Calculated properties

YSiTe3 (R-3)
functional: r²SCAN+D4
E_f: -0.91 eV atom⁻¹

RbSc21Se30 (C2/m)
functional: r²SCAN
E_f: -1.94 eV atom⁻¹

CdP8N14 (Cmce)
functional: r²SCAN+rVV10
E_f: -0.53 eV atom⁻¹

Li8Ge2TeSe7 (Pm)
functional: r²SCAN+rVV10
E_f: -1.04 eV atom⁻¹

MnHfN2 (Pna21)
functional: HSE06
E_f: -1.18 eV atom⁻¹

TiGeO4 (Cmcm)
functional: r²SCAN
E_f: -2.43 eV atom⁻¹

Rh2As (Fm-3m)
functional: r²SCAN
E_f: -0.53 eV atom⁻¹

BeGa2Se4 (I-4)
functional: r²SCAN+rVV10
E_f: -0.78 eV atom⁻¹

ordered W1.5Mo0.5S7 (P3m1)
functional: r²SCAN+rVV10
E_f: -0.57 eV atom⁻¹

LiCaLaWO6 (P-1)
functional: r²SCAN
E_f: -3.00 eV atom⁻¹

Be7HgPo6Te2 (C2)
functional: r²SCAN
E_f: -0.18 eV atom⁻¹

eta-Ti3Cu3O
functional: r²SCAN
E_f: -0.91 eV atom⁻¹

BaNbReO7 (P21)
functional: r²SCAN
E_f: -2.55 eV atom⁻¹

Pa2Sc6C7 (C2/m)
functional: r²SCAN
E_f: -0.61 eV atom⁻¹

SbSiN (Pca21)
functional: r²SCAN
E_f: -0.58 eV atom⁻¹

Mg16TcSb7N24 (Pm), treated as non-magnetic
functional: r²SCANh
E_f: -0.53 eV atom⁻¹

Ti2V4Ge3C4 (P-6m2)
functional: r²SCAN
E_f: -0.61 eV atom⁻¹

Ta4Al2C3 (P-3m1)
functional: r²SCAN
E_f: -0.57 eV atom⁻¹

Bi3V2Br4 (P-1)
functional: r²SCAN+rVV10
E_f: -0.80 eV atom⁻¹

PuBN2 (R-3c)
functional: r²SCAN
E_f: -1.42 eV atom⁻¹

ZrVZn4 (P63mc)
functional: r²SCAN
E_f: -0.27 eV atom⁻¹

Cs3TiS3 (P-1)
functional: r²SCAN
E_f: -1.52 eV atom⁻¹

HeSc2Hf3N6 (C2/m)
functional: r²SCAN
E_f: -1.72 eV atom⁻¹

MgTiV2O8 (C2/m)
functional: HSE06
E_f: -2.69 eV atom⁻¹

Li5Hf13N16 (Pm)
functional: r²SCAN
E_f: -1.72 eV atom⁻¹

Ca13Pb2Ti15Tc2O48 (P1)
functional: r²SCAN
E_f: -3.17 eV atom⁻¹

Eu2Co17 (R-3m)
functional: r²SCAN
E_f: 0.02 eV atom⁻¹

IrPd2Al2Pb (P4/mmm)
functional: r²SCAN
E_f: -0.68 eV atom⁻¹

Ca6BiGe8O24 (C2)
functional: HSE06
E_f: -2.12 eV atom⁻¹

NaMn4Ge2 (P4/nmm)
functional: r²SCAN
E_f: -0.16 eV atom⁻¹

PrCoB4 (I4/mmm)
functional: r²SCAN
E_f: -0.51 eV atom⁻¹

ZnHfZrN3 (R3m)
functional: r²SCAN
E_f: -1.35 eV atom⁻¹